PdAu4Sn [C2/m], +2.25% biaxial strain in the (010) plane / HSE06 (remark: without LO-TO splitting) / highest zone-center phonon 135 cm⁻¹
ScRhNiCd [F-43m] / PET-OMat-S (machine-learned potential) (remark: without LO-TO splitting) / highest zone-center phonon 214 cm⁻¹
1T-TaTe2 [P-3m1] / LDA+SOC / lowest optical phonon at the zone centre (negative if imaginary) 115.6 cm⁻¹
β-Be3N2 / AK13 / mean electronic relative permittivity 4.447 / long-wavelength refractive index (mean over directions) 2.109 / birefringence (extraordinary less ordinary index) 0.135